We ran r2SCAN meta-GGA on Al34(NH)4(NH2)N31 (Cm, #8) and found that its shear modulus is 116 GPa and its Young's modulus is 288 GPa. We ran r²SCAN+rVV10 on CsZr5N6 (P-3m1, #164) and found that its shear modulus is 101 GPa and its Young's modulus is 256 GPa. When KCuCO3 (C2/m) is calculated with r2SCAN meta-GGA, the shear modulus is 12 GPa and the Young's modulus is 32 GPa. We ran r2SCAN meta-GGA on RhGeP (Pmn21, #31) and found that its shear modulus is 94 GPa and its Young's modulus is 236 GPa. We ran r2SCAN meta-GGA on W2ReRh3 (P2/c, #13) and found that its shear modulus is 176 GPa and its Young's modulus is 447 GPa. We ran r2SCAN meta-GGA on Si7C (P-43m) and found that its shear modulus is 82 GPa and its Young's modulus is 198 GPa. We ran r²SCAN+U on CuTcO4 (I41/a, #88) and found that its shear modulus is 17 GPa and its Young's modulus is 43 GPa. We ran r²SCAN+rVV10 on NaGeSi2As3 (C2/m, #12) and found that its shear modulus is 12 GPa and its Young's modulus is 31 GPa. We ran r2SCAN meta-GGA on Rh2Mo3O12 (Pbcn) and found that its shear modulus is 31 GPa and its Young's modulus is 74 GPa. We ran r2SCAN meta-GGA on Al2Ti3O2N4 (R-3m, #166) and found that its shear modulus is 89 GPa and its Young's modulus is 215 GPa. We ran r2SCAN meta-GGA on Ag7Au11In2 (Pmm2) and found that its shear modulus is 27 GPa and its Young's modulus is 74 GPa. We ran r2SCAN meta-GGA on Mn4AlB5 (Cmcm, #63) and found that its shear modulus is 151 GPa and its Young's modulus is 345 GPa.